Calculations on the etch step (*O)2Si(OH)2 + H2O(g) + H2O(g) → (*O)Si(OH)3 + *OH + H2O(g) (H2O breaking the Si-O back bond, with a second H2O as the proton's relay; once the site has reacted with 1 H2O) on a-SiO2 with 4.1 surface OH sites per nm² (at the Si that starts bonded to O at 1.62, O at 1.63, O at 1.63 and O at 1.64 Å, whose 1.63 Å bond breaks, 1.45 nm² cell) with transition-state theory on HSE06-D3(BJ)//r²SCAN+rVV10 (remark: r2SCAN+rVV10 missed its lab check on barriers; a higher saddle may lie on the way; one patch of a glass that a learned potential made; one site of one small amorphous model; the surface is metastable, as it has a lower form) yield a log10(k/s⁻¹) for barrier crossing from the adsorbed state at 25 °C of -11.3, a log10(k/s⁻¹) for barrier crossing from the adsorbed state at 250 °C of -1.9 and a log10(k/s⁻¹) for barrier crossing from the adsorbed state at 600 °C of 3.0.
With rev-vdW-DF2, we obtain for the forward step Al(N(CH3)2)* → Al* + N(CH3)2* on the mixed Al/Co-terminated CoAl(110) surface (remark: this method puts whole depositions too far uphill) a reaction energy at infinite separation of the adsorbed species of 0.64 eV.
With optB88-vdW//rev-vdW-DF2, we obtain for an adlayer of Cp on Si/Ti-terminated C54-TiSi2(131) (axes a < b < c) (1.11 nm² cell) (remark: not checked against measurements; a forced packing, past saturation) an integral formation energy per adsorbate at 4.5 nm⁻², CH4(g)/H2(g) references of 5.29 eV and an integral formation energy per adsorbate at 5.4 nm⁻², CH4(g)/H2(g) references of 5.72 eV.
With r²SCAN+rVV10, we obtain for one Ne atom in amorphous Si2N2O (at one cell's lowest site, centred 2.45 Å from the nearest atom of the undisturbed glass, closest contact Ne to O 2.51 Å, at rest) (remark: a learned potential made the glass) a Bader topological charge of Ne of -0.03 e, a max. atomic displ. (host atoms) of 0.07 angstrom and a glass deformation energy E_def of 0.03 eV.
Calculations on an N atom (bonded to C and N, and to Mo of the surface) of intact adsorbed 1,2,4-triazole on adsorbate-free Mo(110) (coverage 0.89 per nm²) with RPBE ΔSCF on r²SCAN+rVV10 geometries (remark: its lab check passed, but had no case like this) yield a N 1s binding energy (referenced to the Fermi level, calibrated to one measured line) of 398.72 eV.
With ωB97M-V//ωB97X-D3(BJ), we obtain for ion-pair production in the gas phase (e + PtOCl2 → PtCl2⁺ + O⁻ + e) (remark: not checked against measurements; a ground state's spin is unsure) a 0 K thermochemical threshold energy of 11.44 eV.
With LC-ωPBE-D3(BJ)/SMD//B3LYP-D4, we obtain for the reaction in water of the H2F3⁻ anion with the silicon nitride model compound Si(NH2)3-N(SiH3)2 to break the Si–N bond (3 further explicit waters, etchant at 1 mol/L, associative path) (remark: this method missed its lab check; in ωB97M-V/SMD it lies below a neighboring minimum, so is no barrier from that side) a G(TS2) − G(separated reactants) for H transfer at 25 °C of 0.4 kJ mol⁻¹.
Calculations on an O atom (bonded to 1 In and 2 Ga; 3.92 Å from the defect) at interstitial H (charge +1; as a hydroxyl; nearest metals Ga at 2.3 Å, Ga at 2.3 Å, Ga at 2.5 Å, Ga at 2.9 Å and In at 3.2 Å) in amorphous oxide of In and Ga in the atomic ratio 1:1 with HSE06 on r²SCAN geometries (remark: such values missed their lab check; a learned potential made the glass) yield a ¹⁷O C_Q of 5.11 MHz.
With r²SCAN+rVV10, we obtain for a shorted capacitor of tetragonal (P4mm) KNbO3 (001) between Au(001) electrodes (17 cation planes thick, ending in NbO2, fcc Au strained to fit the film, abrupt single-domain model, planes counted from the interface that the polarization points away from) (remark: not checked against measurements) an average cation Bader charge in cation layer 7 of 2.86 e, an average cation Bader charge in cation layer 8 of 0.83 e, an average cation Bader charge in cation layer 9 of 2.85 e, an average cation Bader charge in cation layer 10 of 0.83 e, an average cation Bader charge in cation layer 11 of 2.84 e and an average cation Bader charge in cation layer 12 of 0.83 e.
With optB88-vdW//r²SCAN+rVV10, we obtain for MoCl5 adsorbed on a full inhibitor layer of pentanenitrile (bound by BuCN → C5H8N* + ½ H2; 2.7 per nm²), less one molecule per cell, on clean tungsten (110) surface (1.48 nm² cell) (remark: not checked against measurements; its electronic state is in doubt) a molecular adsorption energy (negative if bound) of -4.27 eV.
With harmonic transition-state theory on RPBE//rev-vdW-DF2, we obtain for the reaction CH3C(C)CHC(CH3)CH2O* + O* → CH3C(C)CHC(CH3)CHO* + OH* on the Ru(0001) surface a log10 of the forward reaction rate per site in s⁻¹ at unit coverages and 200 °C of -4.5, a log10 of the forward reaction rate per site in s⁻¹ at unit coverages and 300 °C of -1.4, a log10 of the forward reaction rate per site in s⁻¹ at unit coverages and 400 °C of 0.9 and a log10 of the reverse rate constant in s⁻¹ at 300 °C, per site at unit coverages of 0.7.
With r²SCAN+rVV10, we obtain for the reaction Hf* + SiF4(g) → [1 Si in Hf's place]* + HfF4(g) at a top Hf atom (originally bonded to 5 O) on clean amorphous HfO2 surface (1.19 nm² cell) (remark: not checked against measurements; one patch of a glass that a learned potential made) a conversion-step reaction energy (negative = exothermic) of 1.34 eV.
With HSE06 (relaxed in HSE06), we obtain for nitrogen incorporated in place of oxygen in an amorphous oxide of In, Ga and Zn in the atomic ratio 3:2:1 (at an O site originally bonded to Ga at 1.98 Å, Ga at 2.11 Å, In at 2.12 Å, In at 2.19 Å) (remark: a learned potential made the glass; not checked against measurements, and a related check on crystals missed; one site in one model) a correlation energy U including structural relaxation of 0.06 eV.
Calculations on the isolated neutral Te–Re diatomic system (lowest electronic state found, relative to the separate atoms) with scalar-relativistic PBE0 (remark: not checked against measurements) yield an interaction energy at a separation of 0.9 Å of 481.6 eV and an interaction energy at a separation of 1 Å of 307.0 eV.
Calculations on the gas-phase dissociation CF2=CFCH=CH2 → CF2CFCHCH + H (parent molecule: 1,1,2-trifluoro-1,3-butadiene) with ωB97M-V//ωB97X-D3(BJ) (remark: not checked against measurements) yield a D_0 of 4.83 eV.
With HSE06 on r²SCAN geometries, we obtain for an extra Mo atom in hydrogenated amorphous carbon (a-C:H) with 36% H (charge +2, Fermi level at mid-gap, mean over cells' lowest sites) (remark: not checked against measurements; the glass is a bond-switching model; charge or spin leaves the guest in some cells) an E_sol (ref. free Mo atom) of 0.38 eV.
With RPBE//rev-vdW-DF2, we obtain for ligand loss from Al(N(CH3)2)2F* to give Al(N(CH3)2)F* and N(CH3)2* on aluminum/iridium-terminated IrAl(110) an activation energy from the adsorbed reactant of 0.83 eV and an apparent activation energy relative to the gas-phase reactant of -0.59 eV.
With r²SCAN+rVV10//rev-vdW-DF2, we obtain for the reaction Al(acac)I* → AlI* + acac* on Al/Ni-terminated NiAl(110) (acac: acetylacetonate) (remark: the same calculation in rev-vdW-DF2 missed its lab check) an activation energy from the adsorbed reactant of 1.22 eV.
With harmonic transition-state theory on optB88-vdW//rev-vdW-DF2, we obtain for CHNH2 dissociation into NH2 and CH on the Si-terminated (011) surface of MnP-type RhSi (lattice axes b < a < c) (remark: the same calculation in rev-vdW-DF2 missed its lab check on barriers) a log10 k_fwd (s⁻¹) at 200 °C of 3.6, a log10 k_fwd (s⁻¹) at 300 °C of 5.1, a log10 k_fwd (s⁻¹) at 400 °C of 6.2 and a log10 of the reverse rate constant in s⁻¹ at 300 °C, per site at unit coverages of 3.9.
Calculations on the cleavage of the Ge–O bond by H2O2 (O–O bond retained) in water for the GeCl3-OGeH3 cluster model of GeO2 (3 further explicit waters, etchant at 1 mol/L, associative path) with PBE0-D3(BJ)/SMD//B3LYP-D4 (remark: this method missed its lab check) yield an effective activation Gibbs energy at 25 °C (maximum rise above the lowest preceding minimum, reactants included) of 59.3 kJ mol⁻¹ and a per-bond log10 TST rate (rate in s⁻¹) for 1 M etchant at T = 25 °C of 2.4.
Calculations on LaSi2 (space group I41/amd, tetragonal) (0.2 at.% excess La) with RPBE + dilute-defect thermodynamics (remark: the same calculation in r2SCAN missed its lab check on diffusion in compounds; a lower path may exist) yield an effective activation energy for La-vacancy-mediated diffusion in the basal plane at 300 °C (formation + migration) of 5.23 eV, an effective Ea of diffusion by the divacancy mechanism at 300 °C, basal plane, sum of formation and migration energies of 3.88 eV, an in-plane (basal) effective diffusion activation energy for interstitial La at 300 °C, sum of formation and migration energies of 6.13 eV and an in-plane (basal) effective diffusion activation energy for interstitial Si at 300 °C, sum of formation and migration energies of 3.65 eV.
With LDA, we obtain for polar orthorhombic (Pca21) HfO2 with V on 12.5% of the cation sites and N on 6.25% of the anion sites (stress-free, one quasi-random Hf28V4O60N4 cell, lowest unconstrained path found for polarization reversal in 32 formula units) (remark: not checked against measurements) an activation barrier for ferroelectric switching of 57.8 meV per formula unit.
With r²SCAN, we obtain for Al solute atom at an Zn lattice site near the I2 SF on (0001) of ZnO (space group P63mc, hexagonal) (charge +1) an aluminum Bader net charge at the nearest site to the fault plane of 2.56 e, a nearest-neighbour distance of Al at the site closest to the fault plane of 1.792 angstrom, a net atomic charge of Al from Bader analysis, far from the fault of 2.56 e and a nearest-neighbor distance of Al far from the fault of 1.792 angstrom.
With rev-vdW-DF2//r²SCAN+rVV10, we obtain for the reaction Zr(PMe3)* + 4 F* → Zr vacancy + ZrF4(PMe3)(g) at a top Zr atom (originally bonded to already come out onto the surface, 6.4 Å from its site, and has 6 F) on surface-fluorinated monoclinic ZrO2(-111) (F coverage: 18.0 atoms/nm²) (in a rebuilt form of the surface, 1.33 nm² cell) (remark: not checked against measurements; a state may be metastable; the surface has many rebuilt forms, and lower ones may exist; the surface is metastable, as it has a lower form) a desorption energy (E_des) of the etch product of 2.28 eV.
With HSE06 ΔSCF on r²SCAN+rVV10 geometries, we obtain for a Cl atom (bonded to Hf; accepting an H bond from N; one of 4 alike) of intact adsorbed HfCl4 on AlN(0001) with its top Al layer fully capped by NH2 and NH3 in a 3:1 ratio (coverage 1.00 per nm²) (remark: not checked against measurements; the slab has an unscreened polarization field) a Cl 2p3/2 core-electron binding energy shift (ΔCEBE) relative to Cl bound to Hf in an isolated HfCl4 molecule of -4.71 eV.
Calculations on gaseous YH (name: yttrium monohydride) with PBE0-D3(BJ)//ωB97X-D3(BJ) (remark: not checked against measurements) yield a vertical ionization potential of 6.19 eV, an AIE of 6.18 eV, a vertical EA of 0.42 eV, an adiabatic electron affinity Eea of 0.49 eV and a first VDE of the corresponding monoanion of 0.54 eV.
Calculations on Cu(111)-adsorbed Si(CH3)3(N(C(CH3)(NCH3))(CH3)) with RPBE//rev-vdW-DF2 (remark: the same calculation in rev-vdW-DF2 missed its lab check) yield an Ead (negative = bound) of 0.63 eV and a ΔE_form (ref. CH4(g), NH3(g), SiH4(g), H2(g)) of 7.04 eV.
Calculations on V_O defect in the interface region of Al2O3 on Al0.25Ga0.75N(0001) (0.8 Å into the amorphous Al2O3 from interface 1, the Ga face, (0001), of Al0.25Ga0.75N against Al2O3) with r²SCAN (remark: one site in one model; a metastable level in HSE06; a nearby site is lower; a lower state of another sort isn't counted; a lower structure may be missing; the same calculation in HSE06 missed its lab check) yield an E(+2/+1) − EV, with EV of Al0.25Ga0.75N of 1.76 eV.
Calculations on the reaction Si-N + H2S → Si-SH + H-N of one molecule with one Si-N bond in hydrogenated amorphous silicon carbonitride (a-SiCN:H, 39 at.% H, Si36N22C28H54 cell) (at one 1.75 Å bond picked as typical, with the attacked Si bonded to 1 N and 3 C, and the leaving N to 3 Si at angles of 119° and 143° to the bond) with r²SCAN+rVV10 (remark: this method missed its lab check on reaction energies; the glass is a bond-switching model) yield a product-state energy with the free molecule plus empty glass as the zero of energy (negative = more stable) of 0.23 eV.
With PBE0-D3(BJ)//ωB97X-D3(BJ), we obtain for the gas-phase dissociative electron attachment e⁻ + HfCl2(NMe2) → HfCl2⁻ + NMe2 (remark: not checked against measurements) a 0 K thermochemical threshold energy of 2.82 eV.
Calculations on a substitutional Ni atom in Al (space group Fm-3m, cubic) with RPBE + defect scattering theory yield a dilute-limit defect resistivity per at.% of 1.81 μΩ cm per at.%.
Calculations on the reaction Al(CH3)Br* → Al(CH3)* + Br* on Al-terminated γ-TiAl(110) with optB88-vdW//rev-vdW-DF2 (remark: this method puts whole depositions too far uphill) yield a reaction energy at infinite separation of the adsorbed species of 0.07 eV.